the reactant complex of the gas-phase protolysis Ta(CH3O)2(NH2)3 + NH3 → Ta(CH3O)(NH2)4 + CH3OH, singlet by ωB97X-D3(BJ) => molar entropy at 298 K and 1 bar referenced to the isolated reactants -144.1 J/(mol K), net Hirshfeld charge on the first reactant moiety -0.24 e
(101) surface of α-cristobalite SiO$_{2}$ with a single-silanol density of 4.9 nm⁻², etch step (*NH)(*O)2SiF + HF(g) + NH3(g) → (*NH)(*O)SiF2 + *OH + NH3(g) (HF breaking the Si-O back bond, with NH3 as the proton's relay; NH in place of one of the site's O neighbours), 1.63 nm² supercell by transition-state theory on rev-vdW-DF2//r2SCAN+rVV10 (remark: r2SCAN+rVV10 missed its lab check on barriers; a barrierless path may exist; a proton is already shared or passed in the adsorbed state; the products lie above the transition state; the saddle may be that of another motion) => log10 of the rate constant in s⁻¹ for reaction from the adsorbed state at 250 °C 1.2, log10 of the rate constant in s⁻¹ for reaction from the adsorbed state at 600 °C 6.2
breakup of surface-bound CH$_{3}$OH into adsorbed CH$_{3}$ and OH fragments on the (111) face of iridium already carrying 3.9 CO per square nanometer, 1.03 nm² surface supercell by harmonic transition-state theory on rev-vdW-DF2 (remark: this method missed its lab check on clean surfaces' barriers) => log₁₀ of the forward rate constant k$_{f}$ (s⁻¹) at 200 °C -6.8, log₁₀ of the forward rate constant k$_{f}$ (s⁻¹) at 300 °C -3.3, log₁₀ of the forward rate constant k$_{f}$ (s⁻¹) at 400 °C -0.8, base-10 logarithm of the per-site reverse rate constant in s⁻¹ at 300 °C and unit coverages -2.8, log10 of the reactive uptake coefficient at 300 °C, excluding site blocking by the layer -15.2
regular Al–O bond near the interface between amorphous SiO$_{2}$ and amorphous Al$_{2}$O$_{3}$ on top of it, 0.1 Å into the amorphous Al2O3 from interface 2, total charge 0, reaction: Al-O + H2 → Al-H + H-O by HISS + transition-state theory with a kT/h prefactor (remark: one path at one site in one model; the bonds that change differ from those named; more than one step, with one saddle converged; not checked against measurements) => order of magnitude, log10(k/s⁻¹), of the forward rate with zero-point vibrational energy correction at 125 °C -14.4, order of magnitude, log10(k/s⁻¹), of the forward rate with zero-point vibrational energy correction at 400 °C -3.0, decadic logarithm of the ZPVE-corrected rate constant of the reverse reaction in s⁻¹ at 125 °C -1.8, decadic logarithm of the ZPVE-corrected rate constant of the reverse reaction in s⁻¹ at 400 °C 4.4
surface-fluorinated monoclinic HfO$_{2}$($\bar{1}$11) (F areal density 18.3 nm⁻²), one impact of a neutral 25 eV Ar atom, incident at 30° from the normal, on a line that passes 1.72 Å from F 1.0 Å above the top and 1.09 Å from Hf 0.5 Å below the top, slab at 0 K by r²SCAN (remark: not checked against measurements; one trajectory, not a mean) => net energy change of the relaxed slab plus any departed species at rest, relative to the pristine slab and the free projectile 1.01 eV
polar orthorhombic ZrO$_{2}$ (space group 29) with cation-site La at 6.25% and compensating O vacancies on 1.56% of the O sublattice, film orientation (111), biaxial strain +1%, one Zr$_{30}$La$_{2}$O$_{63}$ SQS, switching path: uniform, via tetragonal by r2SCAN+rVV10 (remark: the tetragonal structure is distorted) => mean anion displacement relative to the cations 0.494 angstrom, path-averaged dynamical charge of the anion -1.96 e
amorphous GeS2, one Cl2 molecule, at one cell's bottleneck, centred 2.57 Å from the nearest atom of the undisturbed glass, closest contact Cl to S 2.83 Å by r2SCAN on r2SCAN+rVV10 geometries (remark: not checked against measurements; a learned potential made the glass; for the intact gas, which may also react with the glass) => permeation barrier (highest point on the lowest-barrier path through the glass, relative to the free gas) 1.04 eV, percolation barrier for diffusion through the glass, measured from the deepest site 1.42 eV
surface reaction cyclo[C(CH$_{2}$CH$_{3}$)CH$_{2}$CH$_{2}$CH$_{2}$CH$_{2}$](ads) → cyclo[C(CH$_{2}$CH$_{3}$)CH$_{2}$CH$_{2}$CH$_{2}$CH](ads) + H(ads) on Rh(100) by harmonic transition-state theory on optB88-vdW//rev-vdW-DF2 (remark: the same calculation in rev-vdW-DF2 missed its lab check on barriers) => log₁₀ of the forward rate constant k$_{f}$ (s⁻¹) at 200 °C 12.3, log₁₀ of the forward rate constant k$_{f}$ (s⁻¹) at 300 °C 12.4, log₁₀ of the forward rate constant k$_{f}$ (s⁻¹) at 400 °C 12.5, base-10 logarithm of the per-site reverse rate constant in s⁻¹ at 300 °C and unit coverages 7.0
Ge(111), with one H on each top Ge atom, etch step (*Ge)2GeBr2 + HBr(g) → (*Ge)GeBr3 + *GeH (HBr breaking the Ge-Ge back bond; once the site has reacted with 1 HBr), 1.25 nm² cell by HSE06-D3(BJ)//r2SCAN+rVV10 (remark: not checked against measurements) => adsorption energy ΔE$_{ads}$ of the unreacted species (more negative = more strongly bound) -0.33 eV, energy of the product state with respect to the non-interacting reactants -0.10 eV
tetragonal strontium titanium trioxide, Rh$_{Ti}$ defect, charge 0, spin 1/2, about C1 symmetry, nucleus: Ti with 6 O at 1.87 to 2.04 Å, 3.95 Å from the atom with the most spin by r2SCAN on HSE06 geometries (remark: some of the distortion may be the host's own) => N↑ − N↓ in the atom's Voronoi cell -0.003 electrons
polar orthorhombic ZrO$_{2}$ (space group Pca2₁), (101) thin film under +3% biaxial strain by HSE06 on r2SCAN+rVV10 geometries (remark: not checked against measurements) => calculated band gap 5.4 eV
individual tungsten adatom on a two-monolayer pseudomorphic zinc film on Cu(100) by r2SCAN+rVV10 (remark: a lower site may have been missed; probably depends on the cell's size; functionals disagree on its spin; the added element's arrangement is assumed) => d$_{TS}$(ad–Zn), shortest, lowest-barrier hop 2.36 angstrom, height above the topmost atom of the clean surface at the saddle point of the lowest-barrier hop 1.54 angstrom, net Bader charge at the saddle point of the lowest-energy hopping path 0.10 e, adatom local spin magnetic moment, magnitude, by Hirshfeld analysis at the saddle of the minimum-barrier hop 2.36 Bohr magnetons
amorphous In-Ga-Zn-O (In:Ga:Zn = 10:1:1), In atom (with a share of the trapped electrons; neighbours O at 2.19, 2.19, 2.20 and 2.24 Å; nearest metal In at 3.01 Å; 2.76 Å from the defect) at interstitial H (charge -1; as a hydroxyl; nearest metals Ga at 2.7 Å, Zn at 2.7 Å, In at 2.8 Å, In at 3.0 Å and In at 3.2 Å) by HSE06 ΔSCF on r2SCAN geometries (remark: not checked against measurements; a learned potential made the glass; it may ionize in a larger cell; metals trap two of the electrons, and in HSE06 such forms are almost never as stable as charge +1; includes a lasting rearrangement of the glass; without the cell's charged background, about 0.2 eV higher per unit of positive charge) => In 3d BE shift vs. mean In BE of the defect-free film -0.33 eV
the reaction Ti(CH3)2Cp2* + H* → Ti(CH3)2(Cp)* + CpH* on N/Ti-terminated TiN(100) by harmonic transition-state theory on RPBE//rev-vdW-DF2 (remark: only an estimate, as no saddle converged) => log10 of the forward rate constant in s⁻¹ at 200 °C, per site at unit coverages -13.9, log10 of the forward rate constant in s⁻¹ at 300 °C, per site at unit coverages -9.3, log10 of the forward rate constant in s⁻¹ at 400 °C, per site at unit coverages -6.0, base-10 logarithm of the per-site reverse rate constant in s⁻¹ at 300 °C and unit coverages -8.1
amorphous Ga-Zn oxide (Ga:Zn = 1:2), Zn atom (bonded to 3 O; to 4 O without the defect; 1.85 Å from the defect) at an O vacancy (charge +2; the missing O was bonded to 3 Zn; nearest metals Zn at 1.8 Å, Zn at 1.9 Å, Ga at 3.0 Å, Ga at 3.1 Å and Ga at 3.2 Å) by LAK on r2SCAN geometries (remark: such values missed their lab check; a learned potential made the glass; includes a lasting rearrangement of the glass) => ⁶⁷Zn quadrupolar coupling constant C_Q 47.4 MHz
cubic Mo (molybdenum) (No. 229), (100) cleavage with Y replacing Mo atoms at the fracture plane, Y coverage 2.52 atoms nm⁻² or 1 per 4 primitive 1×1 cells, no net cell charge, cleavage through a 1.58 Å interlayer gap by r²SCAN (remark: r2SCAN probably overstates the clean faces' magnetism) => decohesion energy without relaxation at a separation of 0.25 Å beyond the equilibrium interplanar spacing 0.401 J m-2, decohesion energy without relaxation at a separation of 0.45 Å beyond the equilibrium interplanar spacing 1.015 J m-2, decohesion energy without relaxation at a separation of 0.65 Å beyond the equilibrium interplanar spacing 1.723 J m-2, decohesion energy without relaxation at a separation of 0.9 Å beyond the equilibrium interplanar spacing 2.591 J m-2, decohesion energy without relaxation at a separation of 1.4 Å beyond the equilibrium interplanar spacing 3.991 J m-2, decohesion energy without relaxation at a separation of 2.2 Å beyond the equilibrium interplanar spacing 5.320 J m-2
gaseous SiCl3(OtBu), name: (tert-butoxy)trichlorosilane by G0W0@ωB97X-D3(BJ)//ωB97X-D3(BJ) => vertical ionization energy from occupied level 1 (counted from the HOMO, degenerate levels as one) 11.1 eV, vertical ionization energy from occupied level 2 (counted from the HOMO, degenerate levels as one) 11.5 eV, vertical ionization energy from occupied level 3 (counted from the HOMO, degenerate levels as one) 11.7 eV, vertical ionization energy from occupied level 4 (counted from the HOMO, degenerate levels as one) 12.2 eV, vertical ionization energy from occupied level 5 (counted from the HOMO, degenerate levels as one) 12.6 eV, vertical ionization energy from occupied level 6 (counted from the HOMO, degenerate levels as one) 12.8 eV
amorphous In-Ga-Zn oxide (In:Ga:Zn = 2:3:1), O atom (of a hydroxyl; neighbours Ga at 2.03 Å (which has 6 O), Zn at 2.12 Å (5 O), In at 2.20 Å (6 O); H at 1.008 Å; 1.01 Å from the defect) at interstitial H (charge -1; as a hydroxyl; nearest metals Zn at 2.3 Å, Zn at 2.4 Å, In at 2.6 Å, Ga at 2.6 Å and Ga at 2.7 Å) by HSE06 on r2SCAN geometries (remark: such values missed their lab check; a learned potential made the glass; metals trap two of the electrons, and in HSE06 such forms are almost never as stable as charge +1; includes a lasting rearrangement of the glass) => C_Q(¹⁷O) -3.54 MHz, electric field gradient asymmetry parameter 0.51
Nd/Al co-doped BaTiO$_{3}$ perovskite (6 Nd replacing Ba and 6 Al replacing Ti per 8 f.u.), one quasi-random cell, stress-free, space group Ama2 by HSE06 on r2SCAN+rVV10 geometries (remark: not checked against measurements; 4f levels left out) => calculated band gap 4.2 eV
InGaZnO$_{4}$ quenched into the amorphous state at 270 K ps⁻¹, O atom (neighbours Ga at 1.99 Å (which has 5 O), In at 2.06 Å (4 O), In at 2.07 Å (5 O); 3.16 Å from the defect) at an O vacancy (charge 0; the missing O was bonded to 2 In, 1 Ga and 1 Zn; nearest metals Zn at 1.8 Å, In at 1.9 Å, In at 2.7 Å, Ga at 3.3 Å and Ga at 3.5 Å), spectrum broadened by 1 eV, photon energies calibrated using the experimental ZnO peak by r2SCAN with half a core hole (remark: not checked against measurements; a learned potential made the glass; includes a lasting rearrangement of the glass) => peak absorption cross section at the oxygen K edge (1st peak out of 3) 1.01 Mb, O K-edge XANES peak height (absolute cross section, 2nd of 3 peaks) 0.89 Mb, absolute height of the 3rd of 3 oxygen K-edge absorption peaks 0.77 Mb
amorphous In-Ga-Zn-O (In:Ga:Zn = 1:4:1), In atom (neighbours O at 2.01, 2.05, 2.09, 2.18 and 2.37 Å; nearest metal Ga at 3.20 Å; 2.63 Å from the defect) at interstitial H (charge +1; as a hydroxyl; nearest metals Ga at 2.4 Å, Zn at 2.5 Å, In at 2.6 Å, In at 2.8 Å and Zn at 3.4 Å) by r²SCAN (remark: not checked against measurements; a learned potential made the glass; without the cell's charged background, about 0.2 eV higher per unit of positive charge; with the core hole its sign may differ) => In 1s XPS binding energy shift (initial-state approximation) referenced to the mean of all In sites in the defect-free film 0.13 eV, initial-state In 1s core-level binding energy shift relative to the same atom in the defect-free structure 0.57 eV
perovskite-type SrZrO$_{3}$ with 2 Bi and 1 vacancy, both on the Sr sublattice, per 8 formula units, minimum-energy configuration among those sampled, fully optimized, Pm symmetry, a ≤ b ≤ c in pseudocubic notation, monodomain, clamped-cell response at 0 K by GGA-PBEsol (remark: the same calculation in r2SCAN+rVV10 missed its lab check; the cell is polar, so this may be a frozen ferroelectric's response) => minimum principal static relative permittivity 33.2, second-largest principal static dielectric constant 43.2, highest principal value of the static permittivity tensor 50.8
antipolar Pbca phase of Hf$_{0.5}$Zr$_{0.5}$O$_{2}$ with Sr substituted on 3.12% of the cation sites and 1.56% of the O sites vacant for charge compensation, film constrained in plane to the (001) net of the polar phase, biaxially strained by -2%, own lowest-energy orientation, alloy modeled by one Zr$_{16}$Hf$_{15}$SrO$_{63}$ SQS by LDA (remark: not checked against measurements) => energy relative to the polar o-phase (Pca2_1) film -45.4 meV per formula unit
gas-phase conversion of Ti(CH$_{3}$)Cl$_{3}$ to Ti(HCOO)(CH$_{3}$)Cl$_{2}$ via protonolysis by HCOOH with release of HCl by ωB97X-D3(BJ) => r(Ti–O) for the bond formed in the first product 2.04 angstrom, Mayer's bond order for the new titanium-oxygen bond in the first-listed product 1.10, Hirshfeld atomic charge of titanium in product 1 0.49 e, H–Cl internuclear separation for the new bond in the second-listed product 1.28 angstrom, MBO of the newly formed H–Cl bond in product 2 0.99
the aqueous equilibrium [Ce(HSO4)(H2O)8]³⁺ ⇌ [Ce(SO4)(H2O)7]²⁺ + H2O + H⁺, ligand, in any protonation state: sulfate by LC-ωPBE-D3(BJ)/SMD//B3LYP-D4 with no outer waters and a literature proton hydration energy (remark: the same calculation in ωB97M-V/SMD missed its lab check; the method's mean absolute error on like measurements is 4.1 log units) => ionisation constant pKa at 25 °C -13.2
cubic InP (indium monophosphide) (No. 216), P-site C at the 90° In-core Shockley partial, Burgers vector 1/6⟨112⟩, line along ⟨110⟩, glide plane (111), core structure: glide set, with the double-period reconstruction, one defect per 16.7 Å of line by HSE06 on r2SCAN geometries (remark: the same calculation in r2SCAN missed its lab check in Si; includes the potential of a charged line, which depends on the cell) => E$_{bind}$ to the dislocation, positive when bound, E$_{F}$ at 64% of E$_{g}$ from the valence band maximum, q$_{core}$ = +1 and q$_{bulk}$ = -1 0.57 eV, dislocation binding energy of the defect with charge -1, positive if attractive -0.15 eV
an isolated pair of neutral Ta and Pb atoms, lowest electronic state found, positive if the Pb end is positive by scalar-relativistic r2SCAN => dipole moment function μ(R) at R = 1.6 Å -2.51 D, dipole moment function μ(R) at R = 1.8 Å -0.62 D, dipole moment function μ(R) at R = 2 Å -1.25 D, dipole moment function μ(R) at R = 2.2 Å -1.68 D, dipole moment function μ(R) at R = 2.4 Å -1.58 D
decomposition of adsorbed H$_{2}$O to adsorbed OH and adsorbed H on silicon-terminated NiSi$_{2}$(111) with 15.6 preadsorbed silicon atoms per square nanometer, 1.15 nm² surface supercell by RPBE//rev-vdW-DF2 (remark: the surface itself rearranges) => activation energy (E$_{a}$) relative to the adsorbed reactant state 0.62 eV, E$_{TS}$ − E(gas-phase reactant) 0.68 eV
GaAlAs$_{2}$ in the P-4m2 structure with 12.5% C occupancy of the Al sublattice (1.4×10²¹ cm⁻³), chemically ordered alloy, periodic neutral impurities, r2SCAN lattice of the undoped host, spin-orbit coupling neglected by r²SCAN (remark: not checked against measurements) => calculated average energy above E$_{v}$ of the dopant-induced gap band in the minority-spin channel 1.24 eV, calculated onset of the impurity band in the gap (minority spin, VBM set to zero) 0.69 eV, calculated upper limit of the minority-spin band of impurity gap states above the valence-band maximum (VBM) 1.41 eV, in-gap impurity band (IB) occupancy for minority spin 34 %, C character of the minority-spin in-gap impurity band 20 %, percentage of the dopant-induced minority-spin band in the gap residing on the atoms next to carbon 36 %
fully passivated Si(100)-2×1 with one NH$_{2}$ on each dimer atom along one side of the row and one H on each along the other, band of the bend of SiH bonded to three Si (2 modes per cell) at the reacting site before the step N-H* + Hf(NEtMe)4 → N-Hf(NEtMe)3* + HNEtMe, 1.2 nm² supercell by r2SCAN+rVV10 => harmonic wavenumber of the lowest mode in the band 609 cm-1, harmonic frequency ω of the band's highest-frequency mode 623 cm-1
2H-CdSe (P6₃mc) doped with Al at 6.25% of the Cd sites (1.1×10²¹ Al per cm³), without spin-orbit coupling, r2SCAN+rVV10 cell size and shape kept as before doping, periodically spaced neutral dopants by r²SCAN (remark: the same calculation in HSE06 missed its lab check) => calculated change in E$_{g}$ with doping (host-like valence edge to host-like conduction edge) -0.086 eV
Si-O hydrolysis aided by H2NCH2CH2NH2 (aqueous, SiO$_{2}$ modeled as the cluster Si(OSiH$_{3}$)$_{3}$-OH), associative pathway, 3 additional explicit waters, etchant concentration 1 mol/L by PBE0-D3(BJ)/SMD//B3LYP-D4 (remark: this method missed its lab check) => Gibbs free energy barrier at 25 °C (largest rise from the reactants or any preceding minimum) 64.7 kJ mol⁻¹, log10 of the Eyring rate constant per bond (s⁻¹) at 25 °C and 1 M etchant 1.5